DFT results

## bare TiN(100), surface N atom (bonded to 5 Ti, and to Si of the adsorbate; level with the adsorbate-free surface's top heavy atom) beside intact adsorbed trisilylamine, coverage 0.86 per nm²
r²SCAN+rVV10 results
remark: at best metastable, as a reacted form is lower
shortest N–Ti bond: 2.15 Å
maximum bond distance r_max(N–Ti): 2.25 Å
substrate–adsorbate bond distance d(N–Si): 1.75 Å